Calculated properties

Calculations on N7OTi8 (Fm-3m, cubic) with DFT (r2SCAN) yield a lightness (L*) of 88, an a* value of -2, a color parameter b* of 20 and a chroma C* of 20.

Calculations on HfSnZn2 (P4/mmm, tetragonal) with DFT (r2SCAN) yield a lightness (L*) of 79, an a* value of -3, a color parameter b* of 0.00 and a chroma C* of 3.

With DFT (r2SCAN), we obtain for GaNbNiRu (I-4m2, tetragonal) a lightness (L*) of 81, an a* value of -3, a color parameter b* of 5 and a chroma C* of 6.

With DFT (r2SCAN), we obtain for Ni6PSb2 (P-62m, hexagonal) a lightness (L*) of 81, an a* value of -2, a color parameter b* of 6 and a chroma C* of 7.

With DFT (r2SCAN), we obtain for B2Mg2Rh5W (P4/mbm, tetragonal) a lightness (L*) of 74, an a* value of 1, a color parameter b* of -3 and a chroma C* of 3.

With DFT (r2SCAN), we obtain for MgPdGa4 (Cmcm) a lightness (L*) of 89, an a* value of -1, a color parameter b* of -1 and a chroma C* of 1.

Calculations on Mg2Zn2In (P4/mbm) with DFT (r2SCAN) yield a lightness (L*) of 88, an a* value of 11, a color parameter b* of -3 and a chroma C* of 12.

With DFT (r2SCAN), we obtain for LaPtSi (P213, cubic) a lightness (L*) of 79, an a* value of -2, a color parameter b* of 5 and a chroma C* of 5.